Computed values

[DFT (r2SCAN)] CaPtGaSn (Cmc2₁): width of the hyperbolic region = 0.00 eV, mean imaginary part of the interband dielectric function from 800 to 2500 nm = 28
[DFT (r2SCAN)] Sr₂IrInN (P4/mmm): width of the hyperbolic region = 0.00 eV, mean imaginary part of the interband dielectric function from 800 to 2500 nm = 32
[DFT (r2SCAN)] BaPd₆In₁₂ (R3̄m): width of the hyperbolic region = 0.00 eV, mean imaginary part of the interband dielectric function from 800 to 2500 nm = 58
[DFT (r2SCAN)] SrNi₅As₃ (Cmcm): width of the hyperbolic region = 0.00 eV, mean imaginary part of the interband dielectric function from 800 to 2500 nm = 35
[DFT (r2SCAN)] La₂CuZn₃Ge₄ (P4̄m2): width of the hyperbolic region = 0.21 eV, mean imaginary part of the interband dielectric function from 800 to 2500 nm = 30
[DFT (r2SCAN)] Fe3Co (Pmma): width of the hyperbolic region = 0.00 eV, mean imaginary part of the interband dielectric function from 800 to 2500 nm = 26
[DFT (r2SCAN)] YAg6Zn6 (Immm): width of the hyperbolic region = 0.00 eV, mean imaginary part of the interband dielectric function from 800 to 2500 nm = 59
[DFT (r2SCAN)] Mg₄NiAu₂ (R3̄m): width of the hyperbolic region = 0.00 eV, mean imaginary part of the interband dielectric function from 800 to 2500 nm = 40
[DFT (r2SCAN)] Sc3Cu4Ga2 (C2/m): width of the hyperbolic region = 0.00 eV, mean imaginary part of the interband dielectric function from 800 to 2500 nm = 40
[DFT (r2SCAN)] Mg₂Au₃Zn₄ (C2/m): width of the hyperbolic region = 0.00 eV, mean imaginary part of the interband dielectric function from 800 to 2500 nm = 47
[DFT (r2SCAN)] Ca₂RhIr₃Ge₄ (P4̄m2): width of the hyperbolic region = 0.00 eV, mean imaginary part of the interband dielectric function from 800 to 2500 nm = 41
[DFT (r2SCAN)] Mg₃ZrPd₄ (P4/mmm): width of the hyperbolic region = 0.00 eV, mean imaginary part of the interband dielectric function from 800 to 2500 nm = 41